First-principles data

tetragonal TiW7 (P4/mmm), (101) face by DFT-r2SCAN => E_surf 3.74 J m-2